DFT results

bare RuAl(110) surface, Cl atom (bonded to Al and 2 Ru of the surface; one of 2 alike) of reacted NbCl5 (split into Cl3Nb (on Al and Ru) and 2 × Cl (on Al and Ru)), coverage 1.00 per nm² by r²SCAN on r²SCAN+rVV10 geometries (remark: other products may be lower) -> ground-state q_Bader(Cl) -0.61 e, Bader charge on Cl in the core-hole state, including the charge of the hole -0.10 e, extra electrons in the adsorbate's Bader volumes with the core hole relative to the ground state (overestimate of charge transfer) 0.58
breaking of the Si–Cl bond in SiCl2(OH)-Cl by aqueous HF2⁻, 3 further explicit waters, etchant at 1 mol/L, associative path by PBE0-D3(BJ)/SMD//B3LYP-D4 (remark: this method missed its lab check) -> effective activation Gibbs energy at 25 °C (maximum rise above the lowest preceding minimum, reactants included) 36.8 kJ mol⁻¹, log10 of the per-bond transition state theory rate in s⁻¹ at 25 °C in 1 M etchant 6.4